gallium dopant replacing silicon at site 1 of atomic plane 3 (coordinated by 4 Si) at the interface between silicon and amorphous Ti0.33Si0.67, sample 2
functional: r²SCAN
excess volume introduced by the dopant: -1.76 Å^3
residual energy after dopant removal: 0.00031 eV
absolute residual volume change after dopant removal: 0.18 Å^3

antimony dopant replacing silicon at site 1 of atomic plane 3 (coordinated by 4 Si) at the interface between silicon and amorphous Mo0.33Si0.67, sample 4
functional: r²SCAN
excess volume introduced by the dopant: 6.27 Å^3
residual energy after dopant removal: 0.022 eV
absolute residual volume change after dopant removal: 2.5 Å^3